Computed values

According to mBEEF, an Ir(Pt) center in fcc Pt (substituted fraction x = 1/27) has a density of states within about 0.4 eV of the Fermi level of 1.413 states/eV per atom.